Simulation summary

* clean Cu(111) surface, Cl atom (bonded to 3 Cu of the surface; one of 3 alike) of reacted BiCl3 (split into Bi (on Cu) and 3 × Cl (on Cu)), coverage 1.14 per nm²: r²SCAN+rVV10 (remark: other products may be lower) shortest Cl–Cu bond length to the surface 2.33 angstrom, longest adsorbate–surface Cl–Cu bond 2.41 angstrom, vertical offset Δz from the highest non-H atom of the pre-adsorption surface 1.9 angstrom